When the gas-phase reaction GaH2(NiPr2) → GaH + HNiPr2 is calculated with CCSD(T)//PBE0-D3(BJ) (remark: not checked against measurements), the reaction enthalpy at 298 K is 108.7 kJ/mol.
When the reaction of WOF$_{4}$ with HI to form WOF$_{3}$I and HF in the gas phase is calculated with PW6B95-D3(BJ)//ωB97X-D3(BJ) (remark: the same calculation in ωB97M-V missed its lab check on transition metals' reaction enthalpies), the reaction enthalpy at 298 K is 33.0 kJ/mol.
When the gas-phase reaction SiF2 → SiF + F is calculated with r²SCAN-D4//PBE0-D3(BJ), the reaction enthalpy at 298 K is 633.5 kJ/mol.
When the gas-phase oxidative addition CuCp + NH3 → CuH(NH2)Cp is calculated with r²SCAN-D4//ωB97X-D3(BJ) (remark: the same calculation in ωB97M-V missed its lab check on transition metals' reaction enthalpies; a species has a lower, rearranged form; a species is a high-lying triplet, not what would really form), the reaction enthalpy at 298 K is 70.1 kJ/mol.
We ran r²SCAN-D4//PBE0-D3(BJ) on the gas-phase reaction WEt6 + NH3 → WEt5(NH2) + C2H6 (remark: not checked against measurements) and found that its reaction enthalpy at 298 K is -106.0 kJ/mol.
When the gas-phase reaction Ru(acac)3 + H2 → RuH(acac)2 + Hacac (acac: acetylacetonato) is calculated with PBE0-D3(BJ) (remark: not checked against measurements), the reaction enthalpy at 298 K is 80.9 kJ/mol and the reaction entropy at 298 K and 1 bar is 96 J/(mol K).
We ran CCSD(T)//PBE0-D3(BJ) on the gas-phase reaction BiH3 → BiH + H2 (remark: not checked against measurements; spin-orbit coupling is treated only roughly) and found that its reaction enthalpy at 298 K is 14.2 kJ/mol.
We ran CCSD(T)//PBE0-D3(BJ) on the gas-phase reaction MoBr4 → MoBr3 + Br (remark: not checked against measurements) and found that its reaction enthalpy at 298 K is 270.9 kJ/mol.
When the gas-phase reaction SiH3(CF3) → SiH2 + CHF3 is calculated with ωB97M-V//PBE0-D3(BJ), the reaction enthalpy at 298 K is 199.0 kJ/mol, the Gibbs energy of reaction at 298 K and 1 bar is 153 kJ/mol, the Gibbs energy of reaction at 500 K and 1 bar is 122 kJ/mol and the Gibbs energy of reaction at 700 K and 1 bar is 93 kJ/mol.
When the gas-phase reaction MoOCl4 + Si(NH2)(OSiH3)3 → Mo(OSi(OSiH3)3)(NH2)Cl4 (second reactant: a molecular model of an amino group on oxide; surface modeled: silicon oxynitride) is calculated with PBE0-D3(BJ)//ωB97X-D3(BJ) (remark: not checked against measurements), the reaction enthalpy at 298 K is -16.6 kJ/mol.
When the ligand redistribution GeH$_{4}$(g) + SiH$_{3}$N(CH$_{3}$)$_{2}$(g) → GeH$_{3}$N(CH$_{3}$)$_{2}$(g) + SiH$_{4}$(g) is calculated with ωB97M-V//ωB97X-D3(BJ) (remark: not checked against measurements), the reaction enthalpy at 298 K is 46.3 kJ/mol, the Gibbs energy of reaction at 100 °C and 1 bar is 47.5 kJ/mol, the Gibbs energy of reaction at 200 °C and 1 bar is 47.7 kJ/mol, the Gibbs energy of reaction at 300 °C and 1 bar is 47.8 kJ/mol and the Gibbs energy of reaction at 400 °C and 1 bar is 47.9 kJ/mol.
When the gas-phase reaction Hf(CH3O)3Cp + Si(O)(OSiH3)2 → Hf(OSi(OCH3)(OSiH3)2)(CH3O)2Cp (second reactant: a molecular model of a silanone, which is an Si=O; surface modeled: silica) is calculated with PBE0-D3(BJ)//ωB97X-D3(BJ) (remark: not checked against measurements), the reaction enthalpy at 298 K is -339.2 kJ/mol.
We ran PBE0-D3(BJ)//ωB97X-D3(BJ) on the gas-phase protolysis TiI4 + (CH3)3CNH2 → Ti((CH3)3CNH)I3 + HI (remark: the same calculation in ωB97M-V missed its lab check on transition metals' reaction enthalpies) and found that its reaction enthalpy at 298 K is 30.0 kJ/mol.
We ran PBE0-D3(BJ) on the gas-phase reaction BH2(NEt2) → BH + HNEt2 (remark: not checked against measurements) and found that its reaction enthalpy at 298 K is 523.9 kJ/mol and its reaction entropy at 298 K and 1 bar is 151 J/(mol K).
When the gas-phase ligand exchange RhCl(CO)2 + SiH(CH3)3 → RhH(CO)2 + SiCl(CH3)3 is calculated with CCSD(T)//ωB97X-D3(BJ) (remark: not checked against measurements), the reaction enthalpy at 298 K is -28.3 kJ/mol.
We ran optB88-vdW//PBE0-D3(BJ) on the gas-phase reaction Al(CH3CH(CH2)CH3)2(hfac) → Al(CH3CH(CH2)CH3)(hfac)(CH3) + CH3CHCH2 (hfac: hexafluoroacetylacetonate) (remark: not checked against measurements) and found that its reaction enthalpy at 298 K is 73.1 kJ/mol.